Al3Pt2 (P-3m1), scandium on the platinum site (Sc_Pt), substituted fraction x = 1/18 by GGA-PBEsol → mean density of states in a window of roughly ±0.4 eV centred on EF 0.239 states/eV per atom
Ir4La2Sb3Sc (C222), palladium on the iridium site (Pd_Ir) (site 1 of 3), substituted fraction x = 1/12 by GGA-PBEsol → mean density of states in a window of roughly ±0.4 eV centred on EF 0.639 states/eV per atom
Au8CaPd4 (C2/m), neutral gold vacancy (V_Au) (14-fold site), simulation box of 26 atoms by HSE → mean density of states in a window of roughly ±0.4 eV centred on EF 0.249 states/eV per atom
Ir2Rh7 (P-31m) by vdW-DF-C09 → mean density of states in a window of roughly ±0.4 eV centred on EF 1.279 states/eV per atom